DFT (LDA) predicts that MoP2 [C2/m] (+2.4% uniaxial strain along [001]) has an atomic volume of 14.3 Å3/atom.

PET-OMAD-S (machine-learned potential) predicts that In2Ga2N3As [P3m1, No. 156] (+1.6% strain applied along the [0001] axis) has an atomic volume of 16.1 Å3/atom.